Computed values

HSE06 predicts that orthorhombic Ca3GeO (Imma, No. 74) (remark: without LO-TO splitting) has a top zone-centre optical mode of 382 cm^-1.
PET-MAD-S 1.6 (machine-learned potential) predicts that cubic PdAl2 (Fm-3m, No. 225) ([110], [001] shear strain component = +6.75%) (remark: without LO-TO splitting) has a top zone-centre optical mode of 279 cm^-1.
PBEsol predicts that Ag2PbO2 (C2/c) (-2.4% biaxial strain in the (010) plane) (remark: without LO-TO splitting) has a top zone-centre optical mode of 509 cm^-1.
r²SCAN gives tetragonal ordered Rb0.5K1.5S (P-4m2, No. 115) (keeping the CsK3S2 lattice) (remark: without LO-TO splitting) a top zone-centre optical mode of 177 cm^-1.
PBEsol predicts that tetragonal RhPdZnAl (P4mm, No. 99) (at 12 GPa) (remark: without LO-TO splitting) has a top zone-centre optical mode of 364 cm^-1.
HSE06 gives trigonal TaTi2SiC4 (P3m1, No. 156) (ε_[0001] = -2.4%, uniaxial) (remark: without LO-TO splitting) a top zone-centre optical mode of 784 cm^-1.
HSE06 gives cubic TiNiCuAl (F-43m, No. 216) (at 8 GPa) (remark: without LO-TO splitting) a top zone-centre optical mode of 335 cm^-1.
r²SCAN predicts that trigonal MgYIr2Ga2 (P-3m1, No. 164) (remark: without LO-TO splitting) has a top zone-centre optical mode of 305 cm^-1.
r²SCAN predicts that K2AlF5 (P4/mmm) (remark: without LO-TO splitting) has a top zone-centre optical mode of 638 cm^-1.
r²SCAN gives trigonal Hf2N (P-3m1, No. 164) (remark: without LO-TO splitting) a top zone-centre optical mode of 501 cm^-1.
r²SCAN gives Sr2SbCl (R-3m) (remark: without LO-TO splitting) a top zone-centre optical mode of 139 cm^-1.
PBEsol predicts that orthorhombic ordered Mg0.2Cd0.8S0.2Se0.8 (Imm2, No. 44) (remark: without LO-TO splitting) has a top zone-centre optical mode of 326 cm^-1.